Simulation summary

Crystal  Space group  System  Theory  Remark  Result
zinc-blende GaP  F-43m  N on P's site next to interstitial H, in its lowest form at each charge  DFT-HSE06  not checked against measurements  change in formation energy at a hydrostatic volume change of -1.5% (charge 0) -56 meV; change in formation energy at a hydrostatic volume change of +1.5% (charge 0) 52 meV; change in formation energy at -2% biaxial strain in the (001) plane in the most favourable orientation (charge 0) -106 meV; change in formation energy at +2% biaxial strain in the (001) plane in the most favourable orientation (charge 0) 64 meV; change in formation energy at -1% strain under uniaxial stress along [110] in the most favourable orientation (charge 0) -70 meV; change in formation energy at +1% strain under uniaxial stress along [110] in the most favourable orientation (charge 0) -32 meV
Si (elemental silicon)  -  Cr_i-B_Si associate, energetically preferred configuration in each charge state  DFT-HSE06  -  change in formation energy at a hydrostatic volume change of -1.5% (charge 0) -80 meV; change in formation energy at a hydrostatic volume change of +1.5% (charge 0) 76 meV; change in formation energy at -2% biaxial strain in the (001) plane in the most favourable orientation (charge 0) -139 meV; change in formation energy at +2% biaxial strain in the (001) plane in the most favourable orientation (charge 0) 123 meV; change in formation energy at -1% strain under uniaxial stress along [110] in the most favourable orientation (charge 0) -41 meV; change in formation energy at +1% strain under uniaxial stress along [110] in the most favourable orientation (charge 0) 20 meV
AlN (aluminium nitride)  -  N_i-Ge_Al associate, energetically preferred configuration in each charge state  DFT-HSE06  not checked against measurements  change in formation energy at a hydrostatic volume change of -1.5% (charge +1, Fermi level at the valence band top) 238 meV; change in formation energy at a hydrostatic volume change of +1.5% (charge +1, Fermi level at the valence band top) -230 meV; change in formation energy at -2% biaxial strain in the (001) plane (charge +1, Fermi level at the valence band top) 464 meV; change in formation energy at +2% biaxial strain in the (001) plane (charge +1, Fermi level at the valence band top) -439 meV; change in formation energy at -1% strain under uniaxial stress along [100] in the most favourable orientation (charge +1, Fermi level at the valence band top) 10 meV; change in formation energy at +1% strain under uniaxial stress along [100] in the most favourable orientation (charge +1, Fermi level at the valence band top) -114 meV
monoclinic hafnium dioxide  -  F_O-C_O associate, energetically preferred configuration in each charge state  DFT-HSE06  not checked against measurements  change in formation energy at a hydrostatic volume change of -1.5% (charge -1, Fermi level at the valence band top) 153 meV; change in formation energy at a hydrostatic volume change of +1.5% (charge -1, Fermi level at the valence band top) -123 meV; change in formation energy at -2% biaxial strain in the (001) plane (charge -1, Fermi level at the valence band top) 282 meV; change in formation energy at +2% biaxial strain in the (001) plane (charge -1, Fermi level at the valence band top) -237 meV; change in formation energy at -1% strain under uniaxial stress along [100] (charge -1, Fermi level at the valence band top) 98 meV; change in formation energy at +1% strain under uniaxial stress along [100] (charge -1, Fermi level at the valence band top) -94 meV
α-Al2O3  R-3c  Hf on Al's site, in its lowest form at each charge  DFT-HSE06  the supercell may bias an open shell's anisotropy; not checked against measurements  change in formation energy at a hydrostatic volume change of -1.5% (charge 0) 276 meV; change in formation energy at a hydrostatic volume change of +1.5% (charge 0) -267 meV; change in formation energy at -2% biaxial strain in the (001) plane (charge 0) 763 meV; change in formation energy at +2% biaxial strain in the (001) plane (charge 0) -741 meV; change in formation energy at -1% strain under uniaxial stress along [100] (charge 0) 110 meV; change in formation energy at +1% strain under uniaxial stress along [100] (charge 0) -135 meV
monoclinic gallia  -  Ag_Ga defect, energetically preferred configuration in each charge state  DFT-HSE06  the supercell may bias an open shell's anisotropy; not checked against measurements  change in formation energy at a hydrostatic volume change of -1.5% (charge 0) 119 meV; change in formation energy at a hydrostatic volume change of +1.5% (charge 0) -118 meV; change in formation energy at -2% biaxial strain in the (001) plane (charge 0) 226 meV; change in formation energy at +2% biaxial strain in the (001) plane (charge 0) -246 meV; change in formation energy at -1% strain under uniaxial stress along [100] (charge 0) 23 meV; change in formation energy at +1% strain under uniaxial stress along [100] (charge 0) -23 meV
rhombohedral perovskite lanthanum aluminum oxide  -  Mg_Al defect, energetically preferred configuration in each charge state  DFT-HSE06  rough, as the host's stress is far from linear; the supercell may bias an open shell's anisotropy; not checked against measurements  change in formation energy at a hydrostatic volume change of -1.5% (charge +1, Fermi level at the valence band top) 163 meV; change in formation energy at a hydrostatic volume change of +1.5% (charge +1, Fermi level at the valence band top) -165 meV; change in formation energy at +2% biaxial strain in the (001) plane (charge +1, Fermi level at the valence band top) -451 meV; change in formation energy at -1% strain under uniaxial stress along [100] in the most favourable orientation (charge +1, Fermi level at the valence band top) 143 meV; change in formation energy at +1% strain under uniaxial stress along [100] in the most favourable orientation (charge +1, Fermi level at the valence band top) -12 meV
diamond-cubic Ge  Fd-3m  N on Ge's site next to interstitial O, in its lowest form at each charge  DFT-HSE06  -  change in formation energy at a hydrostatic volume change of -1.5% (charge 0) -43 meV; change in formation energy at a hydrostatic volume change of +1.5% (charge 0) 36 meV; change in formation energy at -2% biaxial strain in the (001) plane in the most favourable orientation (charge 0) -139 meV; change in formation energy at +2% biaxial strain in the (001) plane in the most favourable orientation (charge 0) 23 meV; change in formation energy at -1% strain under uniaxial stress along [110] in the most favourable orientation (charge 0) -109 meV; change in formation energy at +1% strain under uniaxial stress along [110] in the most favourable orientation (charge 0) -85 meV
bixbyite scandium(III) oxide  -  V_O defect, energetically preferred configuration in each charge state  DFT-HSE06  not checked against measurements  change in formation energy at a hydrostatic volume change of -1.5% (charge +2, Fermi level at the valence band top) 51 meV; change in formation energy at a hydrostatic volume change of +1.5% (charge +2, Fermi level at the valence band top) -57 meV; change in formation energy at -2% biaxial strain in the (001) plane in the most favourable orientation (charge +2, Fermi level at the valence band top) 168 meV; change in formation energy at +2% biaxial strain in the (001) plane in the most favourable orientation (charge +2, Fermi level at the valence band top) 60 meV; change in formation energy at -1% strain under uniaxial stress along [110] in the most favourable orientation (charge +2, Fermi level at the valence band top) 9 meV; change in formation energy at +1% strain under uniaxial stress along [110] in the most favourable orientation (charge +2, Fermi level at the valence band top) -15 meV
monoclinic ZrO2  P21/c  Cl on O's site next to F on O's site, in its lowest form at each charge  DFT-HSE06  not checked against measurements  change in formation energy at a hydrostatic volume change of -1.5% (charge 0) 102 meV; change in formation energy at a hydrostatic volume change of +1.5% (charge 0) -136 meV; change in formation energy at -2% biaxial strain in the (001) plane (charge 0) 523 meV; change in formation energy at +2% biaxial strain in the (001) plane (charge 0) -477 meV; change in formation energy at -1% strain under uniaxial stress along [100] (charge 0) -1 meV; change in formation energy at +1% strain under uniaxial stress along [100] (charge 0) -29 meV
MgO  Fm-3m  Pt on Mg's site, in its lowest form at each charge  DFT-HSE06  the supercell may bias an open shell's anisotropy; not checked against measurements  change in formation energy at a hydrostatic volume change of -1.5% (charge 0) 118 meV; change in formation energy at a hydrostatic volume change of +1.5% (charge 0) -112 meV; change in formation energy at -2% biaxial strain in the (001) plane in the most favourable orientation (charge 0) 234 meV; change in formation energy at +2% biaxial strain in the (001) plane in the most favourable orientation (charge 0) -190 meV; change in formation energy at -1% strain under uniaxial stress along [110] in the most favourable orientation (charge 0) 49 meV; change in formation energy at +1% strain under uniaxial stress along [110] in the most favourable orientation (charge 0) -50 meV
GaN (gallium(III) nitride)  -  Pb_Ga defect, energetically preferred configuration in each charge state  DFT-HSE06  not checked against measurements  change in formation energy at a hydrostatic volume change of -1.5% (charge -1, Fermi level at the valence band top) 311 meV; change in formation energy at a hydrostatic volume change of +1.5% (charge -1, Fermi level at the valence band top) -310 meV; change in formation energy at -2% biaxial strain in the (001) plane (charge -1, Fermi level at the valence band top) 462 meV; change in formation energy at +2% biaxial strain in the (001) plane (charge -1, Fermi level at the valence band top) -706 meV; change in formation energy at -1% strain under uniaxial stress along [100] (charge -1, Fermi level at the valence band top) 47 meV; change in formation energy at +1% strain under uniaxial stress along [100] (charge -1, Fermi level at the valence band top) -132 meV